HSE06-D3(BJ)//r2SCAN+rVV10 run on otherwise Cl-terminated Si(001)-(2×1), reaction H2O(g) → OH* + H* (dissociative adsorption) at the two atoms of one dimer (bare Si and bare Si), 2.36 nm² surface cell (remark: its k-points omit Γ, so the gap may be too wide) finished: theoretical gap of the thin slab with its surface states (before the step) = 1.56 eV, highest occupied level of the slab (before the step, relative to vacuum) = -6.32 eV, lowest unoccupied level of the slab (before the step, relative to vacuum) = -4.76 eV, theoretical gap of the thin slab with its surface states (at the transition state) = 2.12 eV, theoretical gap of the thin slab with its surface states (with the products adsorbed) = 2.28 eV
HSE06-D3(BJ)//r2SCAN+rVV10 run on (101) surface of α-cristobalite SiO2 with a single-silanol density of 4.9 nm⁻², etch step (*O)3Si(CH3) + HF(g) → (*O)2SiF(CH3) + *OH (HF breaking the Si-O back bond), 1.63 nm² supercell finished: theoretical gap of the thin slab with its surface states (before the step) = 7.56 eV, highest occupied level of the slab (before the step, relative to vacuum) = -8.83 eV, lowest unoccupied level of the slab (before the step, relative to vacuum) = -1.27 eV, theoretical gap of the thin slab with its surface states (at the transition state) = 7.09 eV, theoretical gap of the thin slab with its surface states (with the products adsorbed) = 7.43 eV